DFT results

indium gallium aluminum antimonide InGa3Al2Sb6 [No. 8]
functional: WC
remark: doubtful: it includes the strain energy of another functional's geometry
formation enthalpy: -0.10 eV per atom

Ni2GaBi [Pmn21]
functional: DFT (PBE)
formation enthalpy: -0.12 eV per atom

vaterite CaCO3 (Ama2 model)
functional: MACE-MPA-0 (machine-learned potential)
formation enthalpy: -2.41 eV per atom
lab value: CaCO3 (calcite, R-3c): formation enthalpy = -1206.9 kJ/mol (298 K)

Al4Sb3P [No. 215]
functional: r2SCAN+D3(BJ)
formation enthalpy: -0.29 eV per atom